1. ZrCu₄Al₂ [I4/mmm]: r2SCAN formation enthalpy -0.3 eV per atom
2. Bi4Se2S [R-3m]: r²SCAN+D4 shear elastic modulus 17 GPa, modulus of elasticity in tension 44 GPa
3. Cu₂ZnSiTe₂Se₂ [P1], temperature: 300: Boltzmann equation in r²SCAN r²SCAN-calculated mean κ_ph at 300 K 5.5 W/(m·K), lowest directional κ_L at 300 K (r2SCAN, phonon BTE) 5.28 W/(m·K), ratio of κ_L in the most conductive direction to that in the least conductive at 300 K (Boltzmann transport, r²SCAN) 1.09, r2SCAN BTE mode-averaged phonon linewidth normalized by frequency at 300 K 1.79 %, off-diagonal share of the lattice thermal conductivity at 300 K from r2SCAN Boltzmann transport 1.62 %
4. Rb₃Au₃As₂ [R3̄m]: PBEsol, with the gap widened to HSE06's ε_∞ (scissor-corrected to the HSE06 gap) 7.3, static dielectric constant with the band gap corrected to the HSE06 value 13.7
5. CaPo [Fm-3m]: a model fitted to full electron-phonon transport (PBEsol, on bands fitted to HSE06's, with spin-orbit coupling) highest direction-averaged hole power factor (PF), modeled by a fit to full matrix elements 7.0 μW/(cm K²)
6. NdScO3 [Pnma]: PBE0 formation enthalpy -3.7 eV per atom
7. TlYS2 [R-3m], (0001) surface: r²SCAN+rVV10 VBM depth below vacuum 4.5 eV
8. Y₄Sb₃ [R3̄m]: LDA crystal density 6.02 g/cm^3, energy relative to competing phases 166 meV atom⁻¹, N(E_F) 0.54 per eV per atom